Computed values

PBEsol ΔSCF on r2SCAN+rVV10 geometries gives a surface Ni atom (bonded to 4 Si, and to Xe of the adsorbate; 0.1 Å above the adsorbate-free surface's top heavy atom) beside reacted XeF2 (split into Xe (on Ni) and 2 × F (on Si)) on bare NiSi (010) substrate (Pnma axes, b < a, c) (coverage 0.89 × 10¹⁴ cm⁻²) (remark: its lab check passed, but had no case like this; the thin slab distorts; the surface is metastable, as it has a lower form; other products may be lower) a Ni 2p3/2 binding energy shift relative to the substrate peak of -0.85 eV.